Simulation summary

an O vacancy near the interface of SiO2 on the polar faces of 4H-SiC (model 3), 0.6 Å into the amorphous SiO2 from interface 2, the C face, (000-1), of 4H-SiC against SiO2, total charge 0, reaction: Si-C + HF → Si-F + H-C | HISS + transition-state theory with a kT/h prefactor (remark: one path at one site in one model; an end point may not be fully relaxed; may include a change elsewhere in the stack; not checked against measurements) | log10 of the ZPE-corrected forward rate constant in s⁻¹ at 125 °C: -19.7 | log10 of the ZPE-corrected forward rate constant in s⁻¹ at 400 °C: -6.2 | common logarithm of the zero-point-corrected back-reaction rate in s⁻¹ at 125 °C: -30.7 | common logarithm of the zero-point-corrected back-reaction rate in s⁻¹ at 400 °C: -12.6
SiO$_2$/Si(001), Si dangling bond (backed by three Si, a model of the Pb1 centre) near the interface, 0.6 Å into the Si from interface 2, total charge 0, reaction: Si-H + H2S → Si-SH + H2 | r²SCAN + transition-state theory with a kT/h prefactor (remark: one path at one site in one model; the reactants have a lower arrangement; not checked against measurements) | log10 of the ZPE-corrected forward rate constant in s⁻¹ at 125 °C: -3.4 | log10 of the ZPE-corrected forward rate constant in s⁻¹ at 400 °C: 3.5
a Ge dangling bond (backed by three Ge) near the interface of GeO2 on Ge(001), 0.9 Å into the Ge from interface 1, total charge 0, reaction: Ge-Cl + H2O → Ge-OH + HCl | HISS + transition-state theory with a kT/h prefactor (remark: one path at one site in one model; not checked against measurements) | log10 of the ZPE-corrected forward rate constant in s⁻¹ at 125 °C: 1.7 | log10 of the ZPE-corrected forward rate constant in s⁻¹ at 400 °C: 6.5
vacant O site near the interface of Al-doped HfO$_2$/SiO$_2$ on Si(001), 0.8 Å into the amorphous SiO2 from interface 2, the first interface of SiO2 with HfO2, total charge 0, reaction: Si-Si + HF → Si-F + H-Si | RPBE + transition-state theory with a kT/h prefactor (remark: one path at one site in one model; may include a change elsewhere in the stack; not checked against measurements) | log10 of the ZPE-corrected forward rate constant in s⁻¹ at 125 °C: 2.5 | log10 of the ZPE-corrected forward rate constant in s⁻¹ at 400 °C: 7.0 | common logarithm of the zero-point-corrected back-reaction rate in s⁻¹ at 125 °C: -11.1 | common logarithm of the zero-point-corrected back-reaction rate in s⁻¹ at 400 °C: -1.1
SiO$_2$/Si$_{0.75}$Ge$_{0.25}$(001) interface with the Si$_{0.75}$Ge$_{0.25}$ strained to Si, Si dangling bond (backed by two Si and one Ge, a centre of the Pb family) near the interface, 0.9 Å into the Si0.75Ge0.25 from interface 1, total charge 0, reaction: Si-F + H2O → Si-OH + HF | RPBE + transition-state theory with a kT/h prefactor (remark: one path at one site in one model; the reactants have a lower arrangement; not checked against measurements) | log10 of the ZPE-corrected forward rate constant in s⁻¹ at 125 °C: 4.5 | log10 of the ZPE-corrected forward rate constant in s⁻¹ at 400 °C: 8.2